DFT results

V2CSi (Pmn21) was studied in MACE-MPA-0 (machine-learned potential) (remark: without LO-TO splitting), where its highest-frequency Γ mode without LO–TO splitting equals 572 cm^-1. Cs4Ca2TeS3 (Cm) was studied in PBEsol, where its theoretical E_gap equals 2.4 eV.